When In on Cd's site next to a vacancy of Te in zinc-blende CdTe in F-43m (charge +1) is calculated with DFT (r2SCAN), the Bader charge of Te (mean over 3 atoms 3.8 Å from the defect's centre) is -0.62 e, the Bader charge of Cd (mean over 3 atoms 3.9 Å from the defect's centre) is 0.56 e, the Bader charge of Te (mean over 6 atoms 4.8 Å from the defect's centre) is -0.58 e and the Bader charge of Te (mean over 3 atoms 5.5 Å from the defect's centre) is -0.59 e.